First-principles data

- CuPdBr4 (C2/m): r2SCAN+rVV10 shifted to the HSE06 gap refractive index in the long-wavelength limit 2.33, high-frequency dielectric constant ε∞ 5.45, n(589 nm) 2.97, double refraction at long wavelengths 0.783, optical birefringence at 589 nm 1.478, photon energy at which the direct absorption coefficient reaches 1 μm⁻¹ 2.08 eV
- C4H8CuN2O4 (P21/c): r2SCAN+rVV10 shifted to the HSE06 gap refractive index in the long-wavelength limit 1.66, high-frequency dielectric constant ε∞ 2.76, n(589 nm) 1.68, double refraction at long wavelengths 0.213, optical birefringence at 589 nm 0.230, Vd 50